First-principles data

Compound	System	Theory	Remark	Integrated IR absorption intensity per cell, polarised along the surface normal [km/mol]
amorphous SiO2 with 4.1 OH per nm²	band of the skeletal bend at CH bonded to two C and Hf (mixed with the skeletal bend at Hf bonded to five C, N and two O; bend of CH bonded to two C and Hf; 2 modes per cell) at the reacting site before the step O-H* + (O)2Hf(C5H5)(NMe2)* → (O)3Hf(C5H5)* + HNMe2 (earlier: HfCp(NMe2)3 binds at O-H and loses NMe2 as HNMe2, then the grafted group loses NMe2 as HNMe2 to another O-H), 1.5 nm² cell	DFT-PBEsol	not checked against measurements; one small patch, and a learned potential made the glass	0.4